{"formula": "Ce2O2Cl5", "sg": "#65", "case": "biaxially strained by -2.25% in the (010) plane, cell otherwise fixed", "xc": "r²SCAN", "density of states within about 0.2 eV of the Fermi level [states/eV per atom]": 0.642, "energy relative to the unstrained cell [meV/atom]": 12.60, "mean in-plane stress, positive in tension [GPa]": -3.699}
{"formula": "Y-Pt-In compound Y2Pt2In", "sg": "#127", "xc": "GGA-PBEsol", "remark": "doubtful", "density of states within about 0.2 eV of the Fermi level [states/eV per atom]": 0.529}
{"formula": "Pd3WSSe4", "sg": "P3m1", "xc": "r²SCAN", "density of states within about 0.2 eV of the Fermi level [states/eV per atom]": 0.543}
{"formula": "AlAgOSe", "sg": "#129", "xc": "r²SCAN", "density of states within about 0.2 eV of the Fermi level [states/eV per atom]": 0.120}